Calculated properties

formula	symmetry	functional	mean atomic volume [A^3/atom]
ZrHf₂S₆	No. 148	optB88-vdW	22.5
Ga₆Na₃K	No. 107	DFT (LDA)	22.9
Nb₂TaHf₂CN₄	No. 8	DFT-PBEsol	11.0
SnGe₂SiO₈	No. 2	PBEsol+D3	9.8